Crystal & Space group & System & Functional & Calculated band gap [eV] & experiment \\
\hline
hexagonal NaLaSb$_{2}$ & P$\bar{6}$2m, #189 & - & HSE06 hybrid DFT & 0.31 & - \\
tetragonal MnAl & P4/mmm, #123 & no spin & r2SCAN meta-GGA & 0.00 & - \\
SnO & Pca21 & - & DFT (PBE) & 1.70 & SnO (P4/nmm): band gap = 0.7 eV (indirect, optical absorption) \\
rhombohedral ordered Cs$_{0.5}$K$_{0.5}$ClO$_{4}$ & R$\bar{3}$m, #166 & - & HSE06 hybrid DFT & 8.04 & - \\